HSE run on rhombohedral calcium gallium arsenide (CaGa2As2) [R-3m], O on the As site finished: transition level above valence band (0/-1) = 0.00 eV, transition level below conduction band (0/-1) = 0.40 eV, transition level above valence band (-1/-2) = 0.02 eV, transition level below conduction band (-1/-2) = 0.37 eV, transition level above valence band (-2/-3) = 0.05 eV, transition level below conduction band (-2/-3) = 0.34 eV
HSE run on K2NiF4-type Ca2SiO4 [I4/mmm], interstitial Si finished: transition level above valence band (+4/0) = 3.58 eV, transition level below conduction band (+4/0) = 2.55 eV, transition level above valence band (0/-1) = 3.87 eV, transition level below conduction band (0/-1) = 2.26 eV, transition level above valence band (-1/-2) = 4.70 eV, transition level below conduction band (-1/-2) = 1.43 eV
r2SCAN+rVV10 with HSE06 band edges run on tetragonal magnesium mercury zinc selenide (Mg2HgZnSe4) [I-42m], antisite Zn on the Mg sublattice, defect formation energy minimized over growth conditions finished: formation energy with Fermi level in mid gap = 0.00 eV
HSE run on monoclinic copper cadmium gallium sulfide (CuCdGaS3) [Cm], antisite Cd on the Cu sublattice finished: transition level above valence band (+1/0) = 1.39 eV, transition level below conduction band (+1/0) = 0.02 eV
r2SCAN+U run on GdTi0.875V0.125O3 [Pnma], random mixed crystal finished: mean nearest neighbour distances (V–O) = 2.07 Å, mean nearest neighbour distances (Ti–O) = 2.04 Å
r2SCAN with HSE06 band edges run on SrZnPF [P4/nmm], Sr vacancy, in the growth that favours it most finished: formation energy with Fermi level at valence band top (charge 0) = 3.34 eV, formation energy with Fermi level at valence band top (charge -1) = 3.40 eV, formation energy with Fermi level at valence band top (charge -2) = 3.60 eV
HSE run on orthorhombic CsTaB2O6 [Pmn2_1], (010) surface plane, O termination above Cs and Ta, from the bulk band edges finished: electron affinity = 1.67 eV
r²SCAN run on CdSb-type ZnSb, (001) surface plane, Zn termination above Sb, from the bulk band edges finished: ionization energy = 4.40 eV